At the PBE level, CdZn7S4Se3Te (Pm) shows an effective mass of electrons of 0.11 m₀. According to PW91, the (11-20) surface of Sn2GeSi (R3m) (6.4 Å film, hydrogen-capped) (remark: doubtful: it includes the strain energy of another functional's geometry) has a surface energy referenced to the bulk and molecular H2 of 0.158 J/m2.